DFT results

| Compound | Case | Theory | Remark | Net Ir growth per cycle (100 °C) [atoms/nm²] | Net Ir growth per cycle (200 °C) [atoms/nm²] |
|---|---|---|---|---|---|
| thermal ALD of Ir on Ir(211) using IrF6 and HCOOH | doses: 10 Pa for 2 s then 100 Pa for 10 s, with 5 s purges | a mean-field microkinetic model on r2SCAN+rVV10//rev-vdW-DF2 (worse than guessing on published processes) | this model missed its lab check; every site acts as a step edge in the model; no growth of Ir; that may be false, as this functional puts deposition too far uphill; a gap in growth may be false, as a full layer can jam in the model | 0.00 | 0.00 |